Simulation summary

- Cu4Pd5W (space group P4/mmm): r²SCAN worst-axis ρ0λ 17.4 ×10⁻¹⁶ Ω m²